Computed values

Compound & System & Method & Remark & Mixing energy relative to isostructural MoSe2 and MoS2 sheets [meV atom⁻¹] \\
\hline
Mo3Se5S & sheet & WC & doubtful: it includes the strain energy of another functional's geometry & -0.136 \\
Mo3Se2S4 & freestanding sheet & PW91 & doubtful: it includes the strain energy of another functional's geometry & -2.406 \\
Mo3SeS5 & freestanding sheet & PET-OMat-S (machine-learned potential) & doubtful: the cell and its end members may not have kept one structure & -0.253 \\
Mo3Se4S2 & freestanding sheet & hybrid DFT (HSE06) & doubtful: it includes the strain energy of another functional's geometry & -1.416 \\